Calculated properties

We ran DFT (r2SCAN) on rhombohedral Ni3CuAlSi3 (R3) and found that its density is 6.25 g/cm³, its energy above competing phases is 151 meV/atom, its cohesive energy is 4.73 eV/atom and its states at Fermi level is 0.25 per eV per atom.

We ran DFT (r2SCAN) on monoclinic BaBeSiO2F4 (P21) and found that its density is 3.66 g/cm³, its energy above competing phases is 40 meV/atom and its cohesive energy is 5.78 eV/atom.

When monoclinic CsTiNbVW8Si22N44 (Pm) is calculated with DFT (r2SCAN), the density is 4.82 g/cm³ and the cohesive energy is 6.18 eV/atom.

We ran DFT (r2SCAN) on rhombohedral ordered In0.25Ga0.75S (R3m) (no spin) and found that its density is 3.95 g/cm³ and its cohesive energy is 3.56 eV/atom.

We ran r2SCAN+rVV10 on CsW3S7 (C2) and found that its density is 5.76 g/cm³, its energy above competing phases is 65 meV/atom and its cohesive energy is 5.27 eV/atom.

When hexagonal CsSc2PaS4 (P-6m2) is calculated with DFT (r2SCAN), the density is 5.35 g/cm³, the cohesive energy is 5.28 eV/atom and the states at Fermi level is 0.493 per eV per atom.

When monoclinic Ge5SbTe7 (Cm) is calculated with r2SCAN+rVV10, the density is 6.27 g/cm³, the energy above competing phases is 59 meV/atom, the cohesive energy is 3.15 eV/atom and the states at Fermi level is 0.41 per eV per atom.

We ran r2SCAN+U on TlCa5Co2(SeO3)8 (C2) and found that its density is 3.93 g/cm³ and its energy above competing phases is 17 meV/atom.

We ran DFT (r2SCAN) on BaCu6Al5 (I-42d) and found that its density is 5.84 g/cm³, its energy above competing phases is 10 meV/atom, its cohesive energy is 3.89 eV/atom and its states at Fermi level is 0.24 per eV per atom.

When tetragonal AgBS2 (I-42d) is calculated with DFT (r2SCAN), the density is 4.70 g/cm³, the energy above competing phases is 47 meV/atom and the cohesive energy is 4.05 eV/atom.

We ran r2SCAN+rVV10 on orthorhombic Cs2CuBi (Cmcm) and found that its density is 5.47 g/cm³, its energy above competing phases is 95 meV/atom and its cohesive energy is 2.38 eV/atom.

When orthorhombic BaAuC8 (Pmmm) is calculated with r2SCAN+rVV10, the density is 5.62 g/cm³, the energy above competing phases is 60 meV/atom, the cohesive energy is 6.89 eV/atom and the states at Fermi level is 0.18 per eV per atom.

When tetragonal PbTiO3 (P4mm) is calculated with r2SCAN+rVV10, the density is 7.96 g/cm³, the energy above competing phases is -40 meV/atom and the cohesive energy is 5.91 eV/atom. In experiments on it, the density is 7.72 g/cm³ (ceramic).

When tetragonal Ta2NbW6Os (P4/mmm) is calculated with DFT (r2SCAN), the density is 17.83 g/cm³, the energy above competing phases is 30 meV/atom, the cohesive energy is 7.97 eV/atom and the states at Fermi level is 0.37 per eV per atom.

When orthorhombic Cs2NiAl4Si2 (Ccce) is calculated with r2SCAN+rVV10, the density is 3.82 g/cm³, the energy above competing phases is 105 meV/atom, the cohesive energy is 3.62 eV/atom and the states at Fermi level is 0.32 per eV per atom.

When orthorhombic YNi4Si (Cmmm) is calculated with DFT (r2SCAN), the density is 7.32 g/cm³, the energy above competing phases is -55 meV/atom, the cohesive energy is 5.15 eV/atom and the states at Fermi level is 0.59 per eV per atom.